Simulation summary

* otherwise Cl-covered Si(001)-2×1, reaction SiF4(g) → SiF3* + F* (dissociative adsorption) at the two atoms of one dimer (bare Si and bare Si), 2.36 nm² cell: rev-vdW-DF2//r2SCAN+rVV10 (remark: r2SCAN+rVV10 missed its lab check on barriers) activation barrier (from the adsorbed state) 0.43 eV, transition-state energy (relative to the separated reactants) 0.13 eV, reverse barrier 1.77 eV, overall barrier (largest rise from any state to a later one) 0.43 eV
* H-covered Si(001)-2×1, with its top three layers of Ge, reaction H* + H* → H2(g) (recombinative desorption; both atoms leave one Ge atom) with both atoms from the first of two neighbouring top atoms that aren't dimerised (GeH-H and GeH-H), in-plane supercell area 2.36 nm²: RPBE//r2SCAN+rVV10 (remark: r2SCAN+rVV10 missed its lab check on barriers) activation barrier 1.56 eV, reverse barrier (from the adsorbed products) 0.72 eV
* amorphous SiO₂ surface bearing 4.1 OH groups per nm², reaction O-H* + HfCp(NMe2)3 → O-Hf(NMe2)3* + CpH (HfCp(NMe2)3 = (cyclopentadienyl)tris(dimethylamido)hafnium), in-plane cell area 1.45 nm²: optB88-vdW//r2SCAN+rVV10 (remark: r2SCAN+rVV10 missed its lab check on barriers; a lower path may exist; one patch of a glass that a learned potential made; the slab has a lower form) activation barrier (from the adsorbed state) 1.38 eV, transition-state energy (relative to the separated reactants) -0.14 eV
* bare (0001) face of ruthenium, reaction EtSH → SEt* + H* (by S-H scission; EtSH = ethanethiol), in-plane cell area 1.01 nm²: RPBE//r2SCAN+rVV10 (remark: r2SCAN+rVV10 missed its lab check on barriers) activation barrier (from the adsorbed state) 0.17 eV, transition-state energy (relative to the separated reactants) -0.54 eV